Crystal; Space group; Theory; Result
Hf3 Pd2 Zn3; P-62m; r²SCAN; "average Bader charge of Hf 1.61 e; average Bader charge of Pd -1.67 e; average Bader charge of Zn -0.50 e"
C16H11ClOSe; P-1; r2SCAN+rVV10; "average Bader charge of C -0.04 e; average Bader charge of H 0.07 e; average Bader charge of O -1.07 e; average Bader charge of Se 1.29 e; average Bader charge of Cl -0.26 e"
C1 Pb1 Th2; R-3m; r²SCAN; "average Bader charge of Th 1.58 e; average Bader charge of Pb -0.99 e; average Bader charge of C -2.16 e"
Au1 Pd1 Zr4; Cmmm; r²SCAN; "average Bader charge of Pd -1.34 e; average Bader charge of Au -1.57 e"
Co2 Cu1 Ir1 Sc4; R-3m; r²SCAN; "average Bader charge of Sc 1.51 e; average Bader charge of Co -1.14 e; average Bader charge of Ir -2.37 e; average Bader charge of Cu -1.38 e"
Rh1 Te2; C2/m; r²SCAN; "average Bader charge of Rh -0.19 e; average Bader charge of Te 0.10 e"
TlYBeF6; P21/m; r²SCAN; "average Bader charge of Tl 0.90 e; average Bader charge of Y 2.43 e; average Bader charge of Be 1.78 e; average Bader charge of F -0.85 e"
Au5 Pd1 Sr6; Cmmm; r²SCAN; "average Bader charge of Sr 1.35 e; average Bader charge of Pd -1.35 e; average Bader charge of Au -1.34 e"
MnPdPtGa; I-4m2; r²SCAN; "average Bader charge of Mn 0.97 e; average Bader charge of Pd -0.51 e; average Bader charge of Pt -1.09 e; average Bader charge of Ga 0.63 e"
Ag(NH3)2F·2NH3; Pnna; r2SCAN+rVV10; "average Bader charge of Ag 0.46 e; average Bader charge of N -1.20 e; average Bader charge of H 0.43 e; average Bader charge of F -0.83 e"
Au1 Pa1 Rb1 Se3; Cmcm; r2SCAN+rVV10; "average Bader charge of Rb 0.81 e; average Bader charge of Au -0.19 e; average Bader charge of Pa 2.08 e; average Bader charge of Se -0.90 e"
Au1 Sn3; I-42m; r²SCAN; "average Bader charge of Au -0.95 e; average Bader charge of Sn 0.32 e"